{"compound": "(100) Pd6SnTe2 surface", "space_group": "I4mm", "system": "film 8.0 angstroms in thickness", "method": "DFT-PBEsol", "E_surf [J/m2]": 1.1}
{"compound": "ZrGe", "space_group": "Pnma", "system": "(001) surface, 13.4 Å film", "method": "PET-MAD-S 1.6 (machine-learned potential)", "E_surf [J/m2]": 1.4}
{"compound": "(110) NbNi2Zn3 surface", "space_group": "P4/mmm", "system": "film 8.1 angstroms in thickness", "method": "DFT (LDA)", "remark": "doubtful: it includes the strain energy of another functional's geometry", "E_surf [J/m2]": 2.4}
{"compound": "(110) Sc2Pd2Ge surface", "space_group": "C2/c", "system": "film 9.5 angstroms in thickness", "method": "DFT-HSE06", "remark": "doubtful: it includes the strain energy of another functional's geometry", "E_surf [J/m2]": 1.6}
{"compound": "InAl3PAs3", "space_group": "P3m1", "system": "(11-20) surface, 8.1 Å film", "method": "DFT-r2SCAN", "E_surf [J/m2]": 0.7}
{"compound": "Fe3Ge", "space_group": "Fm-3m", "system": "(110) surface, 6.0 Å film", "method": "DFT-PBEsol", "E_surf [J/m2]": 2.2}
{"compound": "SrNiSi2", "space_group": "R-3m", "system": "(10-10) surface, 4.5 Å film", "method": "DFT-HSE06", "remark": "doubtful: it includes the strain energy of another functional's geometry", "E_surf [J/m2]": 1.2}
{"compound": "(0001) ScPt2Zn2Ga2 surface", "space_group": "R-3m", "system": "film 6.9 angstroms in thickness", "method": "DFT-HSE06", "remark": "doubtful: it includes the strain energy of another functional's geometry", "E_surf [J/m2]": 1.2}